| Formula | Case | Functional | Remark | Electronic adsorption energy ΔE_ads, exothermic negative [eV] |
|---|---|---|---|---|
| SiF2 adsorbed on bare Cu(111) | coverage 1.14 per nm², intact | vdW-DF2 | the same calculation in r2SCAN+rVV10 missed its lab check | -0.91 |